r2SCAN+U predicts that Na₂UF₆ [P3̄] has a sizes of spin moments (with spin-orbit coupling, U) of 1.59 μB.